Calculated properties

TlAgRhF6 (P312) was studied in r²SCAN, where its Rh–F nearest-neighbor distance equals 1.93 Å, its Ag–F nearest-neighbor distance equals 2.40 Å and its Tl–F nearest-neighbor distance equals 2.73 Å.
Within r²SCAN, Sr8N4F3 (C2/m) is found to have a Sr–N nearest-neighbor distance of 2.50 Å and a Sr–F nearest-neighbor distance of 2.65 Å.
Sr2Ga (Cmcm) was studied in r²SCAN, where its dNN(Ga–Ga) equals 2.61 Å and its Sr–Ga nearest-neighbor distance equals 3.34 Å.
Within r²SCAN, Ca8ZnIn2 (Immm) is found to have a dNN(Ca–Ca) of 3.20 Å, a Ca–In nearest-neighbor distance of 3.34 Å and a Ca–Zn nearest-neighbor distance of 3.37 Å.
Within r²SCAN, V3Co2Pt2 (Cmmm) is found to have a dNN(Co–Co) of 2.28 Å, a V–Co nearest-neighbor distance of 2.52 Å, a Co–Pt nearest-neighbor distance of 2.53 Å and a dNN(V–V) of 2.69 Å.
Within r²SCAN, Li2MgPaS4 (I-4m2) is found to have a Mg–S nearest-neighbor distance of 2.58 Å, a Li–S nearest-neighbor distance of 2.68 Å and a Pa–S nearest-neighbor distance of 2.68 Å.
La3PN (P21/m) was studied in r2SCAN+rVV10, where its La–N nearest-neighbor distance equals 2.31 Å and its La–P nearest-neighbor distance equals 2.92 Å.